Compound & Symmetry & Case & Method & Remark & Result \\
\hline
ZnInAlO4 & Imma & - & GLLB-SC & doubtful & reciprocal of the direction-averaged inverse hole effective mass 1.689 m0 \\
ordered Mg$_{0.25}$Cd$_{0.75}$S & R3m & under uniaxial strain of +2.4% in the [0001] direction & PBE & doubtful: the differences between the cells may be largely numerical noise or rounding & reciprocal of the direction-averaged inverse hole effective mass 0.424 m0 \\
ordered Hf$_{0.25}$Zr$_{0.75}$O$_{2}$ & Amm2 & at 5 GPa & PBE & doubtful & reciprocal of the direction-averaged inverse hole effective mass 1.686 m0 \\
BiTaO4 & I41/a & on the lattice of BiVO4 & PBE & - & reciprocal of the direction-averaged inverse hole effective mass 1.440 m0 \\
InGaAlP$_{3}$ & Imm2 & under biaxial strain of +3% in the (001) plane & LDA & - & reciprocal of the direction-averaged inverse hole effective mass 0.224 m0 \\
Sn2HfTiO6 & Pmm2 & on the lattice of Ge2HfTiO6 & PBE & doubtful & reciprocal of the direction-averaged inverse hole effective mass 0.457 m0 \\
Pb2LaNbO6 & Pmm2 & -3% uniaxial strain along [001], other dimensions held & PBEsol & doubtful & reciprocal of the direction-averaged inverse hole effective mass 0.865 m0 \\
Rb$_{3}$NbO$_{8}$ & I$\bar{4}$2m & - & PBE & doubtful & reciprocal of the direction-averaged inverse hole effective mass 4.607 m0 \\
KNaMg2As2 & P4mm & -1.5% biaxial strain in the (100) plane & PBEsol & doubtful & reciprocal of the direction-averaged inverse hole effective mass 0.300 m0 \\
K$_{2}$TeBr$_{6}$ & Fm$\bar{3}$m & at 2 GPa & PBEsol & - & reciprocal of the direction-averaged inverse hole effective mass 1.318 m0 \\
ordered Zn$_{0.5}$Hg$_{0.5}$Br$_{2}$ & - & freestanding sheet, +3.6% in-plane biaxial strain & SCAN & - & reciprocal of the direction-averaged inverse hole effective mass 0.953 m0; total energy per atom referenced to zero strain 14.50 meV atom⁻¹; mean normal membrane stress (tension positive) 1.475 N/m \\
ordered Sc$_{0.8}$Ga$_{0.2}$N & R$\bar{3}$m & - & PBE & - & reciprocal of the direction-averaged inverse hole effective mass 0.662 m0 \\
ordered CdS$_{0.75}$Se$_{0.25}$ & P3m1 & under biaxial strain of -1.5% in the (0001) plane & PBE+D3(BJ) & - & reciprocal of the direction-averaged inverse hole effective mass 0.321 m0; total energy per atom referenced to zero strain 3.451 meV atom⁻¹; average in-plane normal stress (+ tensile, − compressive) -1.341 GPa \\
WMoS$_{2}$Se$_{2}$ & Cm & under biaxial strain of -0.75% in the (100) plane & r2SCAN+rVV10 & - & reciprocal of the direction-averaged inverse hole effective mass 0.824 m0 \\
Sr$_{4}$ZrHf$_{3}$O$_{12}$ & Pmmm & at 2 GPa & mBJ & doubtful & reciprocal of the direction-averaged inverse hole effective mass 1.470 m0 \\
2H-AlN & - & under biaxial strain of +1% in the (10$\bar{1}$0) plane & PBE & - & reciprocal of the direction-averaged inverse hole effective mass 0.708 m0; total energy per atom referenced to zero strain 2.517 meV atom⁻¹; average in-plane normal stress (+ tensile, − compressive) 3.872 GPa \\